We ran DFT (LDA) on V3Ni2 in I4/mmm (-1% uniaxial strain along [001]) and found that its density of states within about 0.2 eV of the Fermi level is 0.954 states/eV per atom.
When BaCuAgSnGe in #5 (on the lattice of BaAuAgSnGe) is calculated with DFT-PBEsol, the density of states within about 0.2 eV of the Fermi level is 0.389 states/eV per atom.
When Ta2W4Mo in R-3m (+1.6% uniaxial strain along [0001]) is calculated with DFT-HSE06, the density of states within about 0.2 eV of the Fermi level is 0.273 states/eV per atom, the energy relative to the unstrained cell is 3.546 meV/atom and the uniaxial stress, positive in tension is 3.993 GPa.
We ran rev-vdW-DF2 on Mo2TiSi3 in Amm2 (-0.75% uniaxial strain along [010]) and found that its density of states within about 0.2 eV of the Fermi level is 0.162 states/eV per atom, its energy relative to the unstrained cell is 0.751 meV/atom and its uniaxial stress, positive in tension is -2.280 GPa.
We ran vdW-DF-cx on Hf3ZrCN3 in Pm-3m (-0.8% biaxial strain in the (110) plane) and found that its density of states within about 0.2 eV of the Fermi level is 0.276 states/eV per atom.
When Ni2CoGa in #216 is calculated with DFT-PBEsol, the density of states within about 0.2 eV of the Fermi level is 1.455 states/eV per atom, the mean Fermi velocity is 1.708 10⁵ m/s, the spin polarisation near the Fermi level is -64.37 % and the largest spin moment on one atom is 1.153 μB.
When CeAu2Al in #225 is calculated with WC (remark: doubtful: the average over energy may be far from the value at the Fermi level itself, and can even change the other way), the density of states within about 0.2 eV of the Fermi level is 1.284 states/eV per atom.
We ran DFT-PBEsol on Ge3C in #186 and found that its density of states within about 0.2 eV of the Fermi level is 0.194 states/eV per atom, its shear modulus (Hill average) is 48.66 GPa, its Young's modulus (Hill average) is 124.6 GPa, its elastic constant C11 is 143.4 GPa, its elastic constant C12 is 68.88 GPa and its elastic constant C13 is 51.91 GPa.
When SrMgIn2Zn2 in #164 (on the lattice of SrMgAg2Zn2) is calculated with DFT-HSE06, the density of states within about 0.2 eV of the Fermi level is 0.293 states/eV per atom.
When BaZnGa2Ge in #119 is calculated with optB88-vdW, the density of states within about 0.2 eV of the Fermi level is 0.348 states/eV per atom.
We ran DFT-r2SCAN on Ag3Ga in #221 and found that its density of states within about 0.2 eV of the Fermi level is 0.310 states/eV per atom and its mean Fermi velocity is 11.61 10⁵ m/s.
When Pt3CuAl2 in P4/mmm is calculated with HSEsol+SOC, the density of states within about 0.2 eV of the Fermi level is 0.228 states/eV per atom.
We ran DFT-PBEsol on CV2 in #164 (-2.4% uniaxial strain along [11-20]) and found that its density of states within about 0.2 eV of the Fermi level is 0.514 states/eV per atom, its energy relative to the unstrained cell is 7.267 meV/atom and its uniaxial stress, positive in tension is -9.294 GPa.
We ran SOGGA on SrPdPt2O6 in #65 and found that its density of states within about 0.2 eV of the Fermi level is 0.148 states/eV per atom, its shear modulus (Hill average) is 56.07 GPa, its Young's modulus (Hill average) is 153.6 GPa, its Poisson's ratio (Hill average) is 0.370, its longitudinal speed of sound in a polycrystal is 5.399 km/s and its transverse speed of sound in a polycrystal is 2.453 km/s.
When Ba2AgO4 in #139 is calculated with DFT-r2SCAN, the density of states within about 0.2 eV of the Fermi level is 0.104 states/eV per atom.
When HfMnAu4 in C2/m (+4.5% shear strain between [010] and [100]) is calculated with LDA (VWN), the density of states within about 0.2 eV of the Fermi level is 0.399 states/eV per atom, the spin polarisation near the Fermi level is 24.23 % and the largest spin moment on one atom is 3.974 μB.
We ran BEEF-vdW on NbIrZn in #63 and found that its density of states within about 0.2 eV of the Fermi level is 0.500 states/eV per atom.
We ran DFT-PBEsol on TaMoCuPt in #47 (on the lattice of TaMoIrPt) and found that its density of states within about 0.2 eV of the Fermi level is 0.856 states/eV per atom, its mean Fermi velocity is 3.961 10⁵ m/s, its Drude plasma energy (mean over directions) is 5.620 eV and its resistivity times mean free path, ρλ (mean over directions) is 8.099 10⁻¹⁶ Ω m².
When PtNi2Pb in #119 (on the lattice of PtNi2Ga) is calculated with DFT (LDA), the density of states within about 0.2 eV of the Fermi level is 0.428 states/eV per atom, the mean Fermi velocity is 5.810 10⁵ m/s and the largest spin moment on one atom is 0.000 μB.
When Pt3Ge in #221 (on the lattice of Ni3Ge) is calculated with DFT-HSE06, the density of states within about 0.2 eV of the Fermi level is 0.209 states/eV per atom and the mean Fermi velocity is 5.785 10⁵ m/s.
We ran DFT-r2SCAN on VMo2SiC4 in #156 and found that its density of states within about 0.2 eV of the Fermi level is 0.359 states/eV per atom.
When PdCuAl2 in #123 (on the lattice of PdCuZn2) is calculated with rMS-RPBEl, the density of states within about 0.2 eV of the Fermi level is 0.237 states/eV per atom and the mean Fermi velocity is 10.62 10⁵ m/s.
When Ca3La2 in R-3m (at 4 GPa) is calculated with DFT-PBEsol, the density of states within about 0.2 eV of the Fermi level is 1.389 states/eV per atom.
We ran SCAN on BiTe in #225 (on the lattice of InTe) and found that its density of states within about 0.2 eV of the Fermi level is 0.611 states/eV per atom and its mean Fermi velocity is 14.80 10⁵ m/s.